hexagonal F9 O6 Rb5 Ti4 [P6₃/mmc, No. 194]
functional: derived from HSE06, and from the study of self-trapping (r2SCAN, with the carrier's self-interaction removed), with any spin-orbit correction
theoretical band gap, with any spin-orbit shift, less the depth of the self-trapped electron's level: 2.84 eV

orthorhombic Ge1 Te5 Zn4 [Imm2, No. 44]
functional: r2SCAN+rVV10
density: 5.42 g/cm³
energy above competing phases: 100 meV/atom
cohesive energy: 2.67 eV/atom

orthorhombic Al2 Te4 Zn1 [Pmn2₁, No. 31]
functional: DFT (r2SCAN)
energy of formation: -0.57 eV per atom

monoclinic O5 S1 Sn1 [C2/c, No. 15]
functional: hybrid DFT (HSE06)
energy of formation: -1.40 eV per atom

TaNbC2 [P4/nmm]
functional: DFT (r2SCAN)
volume: 11.2 Å³ per atom

CaIn2Te2Se2 [R-3m]
functional: HSE06+D3
theoretical least direct gap: 1.75 eV
theoretical band gap with spin-orbit coupling: 1.56 eV
density: 5.13 g/cm³
energy above competing phases: 25 meV/atom

tetragonal Co2 Mn2 Ni2 Sb3 Sc1 [I-4m2, No. 119]
functional: DFT (r2SCAN)
energy of formation: -0.41 eV per atom

rhombohedral Al2 Ni1 O6 Ti1 [R3, No. 146]
functional: r2SCAN+U
energy of formation: -2.91 eV per atom

monoclinic Co1 P2 Ru1 [P2₁/m, No. 11], (101) facet, NM calculation
functional: DFT (r2SCAN)
work function: 5.32 eV

cubic Ge1 Mg3 S4 [Pm-3m, No. 221]
functional: r2SCAN+rVV10
volume: 18.0 Å³ per atom

full-Heusler Fe₂ZrSi, (111) facet, NM calculation
functional: DFT (r2SCAN)
remark: may be polar
surface energy: 3.20 J/m²

monoclinic Fe1 Rb8 S16 Sb7 [C2, No. 5]
functional: r2SCAN+rVV10
energy of formation: -0.85 eV per atom

cubic Cd2 F6 Mg2 O1 [Fd-3m, No. 227]
functional: r2SCAN+rVV10
volume: 11.8 Å³ per atom

orthorhombic Br3 Cd2 Li3 Mg1 Te3 [Pmn2₁, No. 31], (162) facet
functional: DFT (r2SCAN)
surface energy: 0.23 J/m²

Sc2IF5 [P4/mmm]
functional: DFT (r2SCAN)
net moment: 0.00 μB per atom

orthorhombic Hf2 O16 Pa3 Y3 [C222, No. 21], Heᵢ center
functional: DFT (r2SCAN)
remark: in a cell of 24 atoms
binding energy of one added He atom: -0.89 eV
volume that one added He atom takes up: 2.4 Å³

cubic Be1 S4 Zn3 [P-43m, No. 215], (310) facet
functional: r2SCAN+rVV10
surface energy: 0.98 J/m²

MoB2 [R-3m], (10-11) surface
functional: DFT (r2SCAN)
surface energy: 2.55 J/m²

tetragonal Be1 Hg2 Te4 Zn1 [I-42m, No. 121]
functional: r2SCAN+rVV10
energy of formation: -0.30 eV per atom

trigonal ZrMo₂O₈ [P-31c, No. 163], start: r²SCAN
functional: G₀W₀@r2SCAN
least direct gap by G0W0 from r2SCAN: 5.27 eV
excess of the least direct gap over the band gap by G0W0 from r2SCAN: 0.08 eV

Ir2Al [P2/m]
functional: DFT (r2SCAN)
bulk modulus: 285 GPa

orthorhombic In1 Mg1 Sb1 Te1 [Pca2₁, No. 29]
functional: r2SCAN+rVV10
density: 4.72 g/cm³
energy above competing phases: 55 meV/atom
cohesive energy: 3.00 eV/atom

rhombohedral Co7 Sn4 Zr4 [R3m, No. 160]
functional: DFT (r2SCAN)
bulk modulus: 141 GPa

Bi2Nb3S6 [P63/mcm]
functional: DFT (r2SCAN)
volume: 22.9 Å³ per atom

GdAg15Al7[BO3(OH)](BO4)7 [P1]
functional: DFT (r2SCAN)
remark: the magnetic order is undecided
largest atomic moment: 6.78 μB
magnetisation: 0.12 T
lead of parallel spins over the best other order: 0.0 meV per magnetic atom

tetragonal Ag1 K5 O2 S1 [P4/mmm, No. 123]
functional: r2SCAN+rVV10
energy of formation: -1.15 eV per atom

monoclinic Ag1 O6 U1 V1 [P2₁/c, No. 14]
functional: DFT (r2SCAN)
shear modulus: 21 GPa
Young's modulus: 55 GPa

orthorhombic Ca1 Sb2 Te1 Y2 [Immm, No. 71]
functional: DFT (r2SCAN)
density: 5.28 g/cm³
energy above competing phases: 72 meV/atom
cohesive energy: 4.45 eV/atom
states at Fermi level: 0.02 per eV per atom

Ti4Pt15Bi [R-3m]
functional: DFT (r2SCAN)
volume: 15.9 Å³ per atom

monoclinic F8 Mn1 Pb1 [C2/m, No. 12]
functional: r2SCAN+rVV10
shear modulus: 14 GPa
Young's modulus: 35 GPa

rhombohedral C4 Sc4 Ta1 [R-3m, No. 166]
functional: DFT (r2SCAN)
theoretical band gap: 0.00 eV

trigonal Cu3 H1 I1 La4 Si3 [P3m1, No. 156]
functional: DFT (r2SCAN)
mean surface energy of the equilibrium shape: 0.57 J/m²
share of the equilibrium shape on its main form of face: 60 %
flatness of the equilibrium shape: 3.22
elongation of the equilibrium shape: 1
sphericity of the equilibrium shape: 0.73
formation energy of a 5 nm particle: -0.662 eV per atom